With r²SCAN+rVV10, we obtain for the reaction C3H8ClSi* + H2O → SiMe3Cl + OH* at a full inhibitor layer of chlorotrimethylsilane (bound by SiMe3Cl → SiC3H8Cl* + ½ H2; 2.5 per nm²) on bare Ru(0001) (1.57 nm² cell) (remark: this method missed its lab check on layers' densities and losses; a barrierless path may exist; a higher saddle may lie on the way; includes a rearrangement of the surface; other bonds change too; some of the layer's molecules broke further as it was packed) a surface reaction barrier starting from the adsorbed state of 0.38 eV. With rev-vdW-DF2//r²SCAN+rVV10, we obtain for tricarbonyl(trimethylenemethane)ruthenium adsorbed on a full inhibitor layer of aniline (bound by aniline → C6H6N* + H*; 1.7 per nm²), less one molecule per cell, on bare amorphous HfO2 (1.19 nm² cell) (remark: not checked against measurements; one patch of a glass that a learned potential made; the reference layer relaxed to a lower form) a molecular adsorption energy (negative if bound) of -0.85 eV. Calculations on the reaction MoO2(acac)2 → C10H13MoO6* + H* (by C-H scission; MoO2(acac)2 = bis(acetylacetonato)dioxomolybdenum) at a full inhibitor layer of butanethiol (bound by BuSH → C4H9S* + ½ H2; 6.1 per nm²), less one molecule per cell, on clean (110) surface of tungsten (in-plane cell area 1.48 nm², pressure of the gas 10 Pa) with transition-state theory on r²SCAN+rVV10 (remark: not checked against measurements; an unconfirmed saddle; assumes that the H is carried off; the reference layer relaxed to a lower form; with estimated vibrations) yield a log10 of the site-normalized net reaction rate in s⁻¹ at 150 °C, with competing channels neglected of -12.0, a log10 of the site-normalized net reaction rate in s⁻¹ at 250 °C, with competing channels neglected of -10.8 and a log10 of the site-normalized net reaction rate in s⁻¹ at 350 °C, with competing channels neglected of -10.0. Calculations on the reaction MoCl5 → MoCl4* + Cl* at a full inhibitor layer of phenol (bound by phenol → C6H5O* + ½ H2; 5.6 per nm²), less one molecule per cell, on TiN (100), bare (in-plane cell area 1.78 nm², pressure of the gas 10 Pa) with transition-state theory on rev-vdW-DF2//r²SCAN+rVV10 (remark: not checked against measurements; each molecule is taken to wait as the bound ion; from a constrained structure, not a true saddle; its electronic state is in doubt; the adsorbed precursor is ionized, so this holds only at about one per cell; the top may be a constrained point on the way into the layer; with estimated vibrations) yield an activation energy of the reaction from the adsorbed state, from the local Arrhenius slope at 400 °C of 2.29 eV and a base-10 logarithm of the unimolecular rate constant from the adsorbed state in s⁻¹ at 400 °C of -6.0. Calculations on HfCl4 adsorbed on a full inhibitor layer of (dimethylamino)dimethyl(3,3,3-trifluoropropyl)silane (bound by SiMe2(C2H4CF3)(NMe2) + H* → SiC5H10F3* + C2H7N; 2.1 per nm²), less one molecule per cell, on amorphous SiO2 with 4.1 OH per nm² (1.45 nm² cell) with transition-state theory on rev-vdW-DF2//r²SCAN+rVV10 (remark: not checked against measurements; one patch of a glass that a learned potential made; the slab has a lower form; with estimated vibrations) yield an Arrhenius activation energy for molecular desorption (250 °C) of 0.72 eV, a log10 of the molecular desorption rate constant in s⁻¹ at 150 °C of 9.2, a log10 of the molecular desorption rate constant in s⁻¹ at 250 °C of 10.8 and a log10 of the molecular desorption rate constant in s⁻¹ at 350 °C of 11.9.